Simulation summary

gaseous AlMe3(NCMe)⁺ (doublet, cation of: (acetonitrile)trimethylaluminium) was studied in ωB97X-D3(BJ), where its highest spin population of a single coordinated methyl group from Hirshfeld analysis equals 0.76 and its Hirshfeld spin population on the acetonitrile ligand equals 0.01. Within ωB97M-V/SMD//B3LYP-D4 with no outer waters, [SbF(OH)5]- (solvent: water) (octahedrally coordinated, singlet spin state) is found to have a HOMO energy of -10.879 eV, an E_LUMO (possibly a diffuse state) of 0.353 eV, a ΔE_solv (continuum model) of -305.0 kJ/mol and a magnitude of the dipole moment with the center of mass as origin of 6.11 D. Within RPBE-D3//r²SCAN+rVV10, NF3 on fluorinated r-TiO2(110) with terminal and bridging F densities of 5.2 and 5.2 nm⁻² (molecular adsorbate, areal density 0.87 nm⁻²) (remark: not checked against measurements; depends on the slab's thickness; the surface is metastable, as it has a lower form) is found to have an adsorption energy, negative when adsorption is favourable of -0.11 eV. An O atom (bonded to 3 Ga at 1.85 to 1.92 Å) in amorphous Ga-Zn-O with Ga:Zn = 5:1 (defect-free, melt-quenched sample 1) was studied in r²SCAN with semicore states (remark: such values missed their lab check; a learned potential made the glass), where its NQCC C_Q for ¹⁷O equals 6.10 MHz.